- a P vacancy with added O near the interface of Al2O3 on In-terminated InP(001), 2.0 Å into the InP from interface 1, the upper cation-terminated (001) face of InP against Al2O3: DFT-r2SCAN (remark: one site in one model; a metastable level in HSE06; includes a wider rearrangement of the stack; the same calculation in HSE06 missed its lab check) (+1/0) charge transition level above the VBM of InP 0.97 eV, (0/-1) charge transition level above the VBM of InP 0.51 eV